Simulation summary

Task: estimate the WC result for tetragonal ZrHfN$_{2}$ in P4/mmm (remark: doubtful: it includes the strain energy of another functional's geometry).
Answer: excess enthalpy over a mechanical mixture of Fm$\bar{3}$m ZrN and Fm$\bar{3}$m HfN 0.505 meV atom⁻¹

Task: estimate the GGA-PBE result for cubic ZrHf$_{3}$N$_{4}$ in Pm$\bar{3}$m (remark: doubtful: it includes the strain energy of another functional's geometry).
Answer: excess enthalpy over a mechanical mixture of Fm$\bar{3}$m ZrN and Fm$\bar{3}$m HfN -12.46 meV atom⁻¹